First-principles data

δ-zirconium(II) hydride
functional: PBE
remark: doubtful: the cell is unstable against strain in DFT
elastic constant C11: 87.08 GPa
elastic constant C12: 157.0 GPa
elastic constant C44: -33.43 GPa